{"formula": "clean NiSi(010) slab (Miller indices referred to the Pnma cell with b shortest)", "case": "surface Ni atom (bonded to H and 4 Si, and to Ge of the adsorbate; 0.1 Å above the adsorbate-free surface's top heavy atom) beside reacted GeH4 (split into GeH3 (on Ni and Si) and H (on Si)), surface concentration Γ = 0.89 nm⁻²", "xc": "r²SCAN on r²SCAN+rVV10 geometries", "remark": "the thin slab distorts; the surface is metastable, as it has a lower form; other products may be lower", "Bader charge of Ni (ground state) [e]": -0.41, "Bader charge of Ni (with the core hole, counting its charge) [e]": -0.03}